Simulation summary

rhombohedral PbCd4Te5 [R-3m] by r2SCAN+SOC (remark: doubtful) -> mean density of states in a window of roughly ±0.2 eV centred on E_F 0.232 states/eV per atom
tetragonal ZnMnZr2 [P4/mmm], P = 7.5 GPa by PBEsol+SOC -> mean density of states in a window of roughly ±0.2 eV centred on E_F 0.732 states/eV per atom
orthorhombic Zr2C3 [Cmcm], in the unit cell of Zr2B3 by r2SCAN+rVV10 -> mean density of states in a window of roughly ±0.2 eV centred on E_F 0.257 states/eV per atom
trigonal MoWTa2N4 [P3m1] by r²SCAN -> mean density of states in a window of roughly ±0.2 eV centred on E_F 0.294 states/eV per atom
orthorhombic Al3NiCo [Imm2], under biaxial strain of -1% in the (100) plane by PBEsol -> mean density of states in a window of roughly ±0.2 eV centred on E_F 0.589 states/eV per atom, energy difference ΔE with respect to the unstrained lattice 2.222 meV atom⁻¹, mean in-plane normal stress in the tension-positive convention -2.686 GPa
cubic AsTe [Fm-3m] by LDA -> mean density of states in a window of roughly ±0.2 eV centred on E_F 0.496 states/eV per atom, mean carrier speed at the Fermi energy 15.87 10⁵ m/s
trigonal GaIrSrO6 [P312] by OFR2 (remark: doubtful: the average over energy may be far from the value at the Fermi level itself, and can even change the other way) -> mean density of states in a window of roughly ±0.2 eV centred on E_F 0.699 states/eV per atom
LaRuCrSi2 [I-4m2] by PBEsol+SOC -> mean density of states in a window of roughly ±0.2 eV centred on E_F 0.517 states/eV per atom, highest spin moment of any atom 2.193 μB, maximum absolute m_orb over all atomic sites 0.010 μB
orthorhombic Pt2La3Ge2 [Immm], in the unit cell of La3Ni2Ge2 by HSE03+SOC -> mean density of states in a window of roughly ±0.2 eV centred on E_F 0.539 states/eV per atom
orthorhombic Ni3Cu3V2 [Pmmm], +1.2% uniaxial strain parallel to [010] by TASK -> mean density of states in a window of roughly ±0.2 eV centred on E_F 1.014 states/eV per atom, spin polarisation in the vicinity of the Fermi level 90.60 %, highest spin moment of any atom 2.157 μB
orthorhombic Hg3MgSe3Te [Pmm2] by HSE06 -> mean density of states in a window of roughly ±0.2 eV centred on E_F 0.241 states/eV per atom
tetragonal GaIr4La2Ge3 [P-4m2], in the unit cell of La2Ir4GaSi3 by HSE06 -> mean density of states in a window of roughly ±0.2 eV centred on E_F 0.487 states/eV per atom
tetragonal Ni4PtFe2Mn [P4/mmm] by PBEsol+SOC -> mean density of states in a window of roughly ±0.2 eV centred on E_F 1.004 states/eV per atom, highest spin moment of any atom 2.866 μB, maximum absolute m_orb over all atomic sites 0.074 μB
tetragonal Pd2Fe5Cr [I4/mmm] by rVV10 (remark: doubtful) -> mean density of states in a window of roughly ±0.2 eV centred on E_F 1.067 states/eV per atom, spin polarisation in the vicinity of the Fermi level -30.35 %, shear modulus (VRH average) 74.46 GPa, VRH Young's modulus 183.0 GPa, elastic stiffness constant C11 156.6 GPa, elastic stiffness constant C12 65.32 GPa
La6In2C [Fm-3m], at 6 GPa by LDA -> mean density of states in a window of roughly ±0.2 eV centred on E_F 0.920 states/eV per atom
Pt5Cu [P-62m], +1.8% shear strain between [0001] and [1-100] by PBEsol -> mean density of states in a window of roughly ±0.2 eV centred on E_F 1.586 states/eV per atom, energy difference ΔE with respect to the unstrained lattice 0.667 meV atom⁻¹, shearing stress (τ) 0.813 GPa